Computed values

We ran r²SCAN on bulk diffusion of Mn in Cu (remark: this method missed its lab check) and found that its energy difference between substitutional Mn and the most stable state of Mn there is 0.00 eV and its ΔE(Mn_Cu–V_Cu) vs. the lowest-energy Mn configuration there is 1.13 eV.